Simulation summary

Task: estimate the DFT (r2SCAN) result for orthorhombic La₇In₃N₂ (Cmmm, No. 65).
Answer: per-atom electron population of the occupied La(5d) states 1.9, La 5d-band center vs. E_F (occupied states) -1.71 eV, per-atom electron population of the occupied La(4f) states 0.2, La 4f-band center vs. E_F (occupied states) -1.82 eV, per-atom electron population of the occupied In(5s) states 1.2 and In 5s-band center vs. E_F (occupied states) -5.27 eV